isolated Co⁰–Ge⁰ atom pair, lowest-lying state found, central collision (b = 0), energy in the centre-of-mass frame
functional: scalar-relativistic ωB97M-V
remark: not checked against measurements
distance of closest approach at 1 eV: 1.713 angstrom
distance of closest approach at 3 eV: 1.620 angstrom
distance of closest approach at 10 eV: 1.446 angstrom
distance of closest approach at 30 eV: 1.234 angstrom
distance of closest approach at 100 eV: 0.993 angstrom
distance of closest approach at 300 eV: 0.775 angstrom

isolated Ne⁰–P⁰ atom pair, lowest-lying state found, central collision (b = 0), energy in the centre-of-mass frame
functional: scalar-relativistic LDA
remark: not checked against measurements
distance of closest approach at 1 eV: 2.045 angstrom
distance of closest approach at 3 eV: 1.641 angstrom
distance of closest approach at 10 eV: 1.258 angstrom
distance of closest approach at 30 eV: 1.005 angstrom
distance of closest approach at 100 eV: 0.770 angstrom
distance of closest approach at 300 eV: 0.569 angstrom

an isolated pair of neutral C and Pt atoms, lowest electronic state found, head-on collision, by centre-of-mass energy
functional: scalar-relativistic Hartree-Fock
remark: not checked against measurements
distance of closest approach at 300 eV: 0.653 angstrom
distance of closest approach at 1000 eV: 0.4485 angstrom
distance of closest approach at 3000 eV: 0.2987 angstrom

an isolated pair of neutral H and Ru atoms, lowest electronic state found, head-on collision, by centre-of-mass energy
functional: scalar-relativistic LDA
remark: not checked against measurements
distance of closest approach at 1000 eV: 0.1885 angstrom
distance of closest approach at 3000 eV: 0.101 angstrom